crystal, symmetry, system, functional, result
Ti5Cu4Al, "P4/mmm, #123", -, r2SCAN, crystal density 5.970 g/cc; mean nearest-neighbour distance 2.690 Å; a 2.802 Å; lattice constant c 18.43 Å; average Cu-site bond length (8 nearest neighbors) 2.679 Å
Na2AgAuSe2, "P-6m2, #187", -, PBEsol, volume per atom 22.4 Å³/atom
L12 CrPt3, -, ε_biax = +1.5% in the (110) plane, PBEsol, crystal density 18.06 g/cc; mean nearest-neighbour distance 2.699 Å; smallest first-neighbour distance of platinum 2.699 Å; maximum first-shell bond length around platinum 2.770 Å; ε_⊥ (normal to the (110) plane) -1.102 %
Ga2TeSe, "P6_3mc, #186", ε_biax = +1.6% in the (0001) plane, rev-vdW-DF2, softest optical mode frequency at q = 0 (negative if unstable) 22.20 1/cm
AlSnSb, "P-3m1, #164", at the lattice parameters of AlGeSb, HSE06, calculated electronic band gap 0.76 eV
Sr4Ga6O12S, I-43m, -, HSE06, calculated electronic band gap 3.83 eV
Ag3P, "Pm-3m, #221", -, PBEsol, softest optical mode frequency at q = 0 (negative if unstable) -68.93 1/cm; birefringence (n_e − n_o) 0.000
In3Ga2AsSb4, R3m, -, r2SCAN, E_form -0.25 eV/atom
Co3Pt2PdNi2, "Pmmm, #47", -, SevenNet-0 (machine-learned potential), bulk modulus B 190 GPa
La6Co2Pt, "P-31m, #162", -, HISS, density of electronic states g(E) within roughly 0.2 eV on either side of the Fermi level 0.635 states/eV per atom
FePt6Pd, "I4/mmm, #139", -, PBEsol, E_form -0.10 eV/atom
TiPt2Al5, I4/mmm, +2.4% uniaxial strain along [100], r2SCAN, "density of electronic states g(E) within roughly 0.2 eV on either side of the Fermi level 0.282 states/eV per atom; energy difference ΔE with respect to the unstrained lattice 4.778 meV per atom; σ (uniaxial, tension positive) 4.242 GPa"